Simulation summary

Crystal	Symmetry	Functional	Remark	Formation energy [eV per atom]
PbZnSn2Se4	C2/m	vdW-DF3-opt2	doubtful: it includes the strain energy of another functional's geometry	-0.44
Mg2PSb3	Cmc21, orthorhombic	r2SCAN meta-GGA	-	-0.10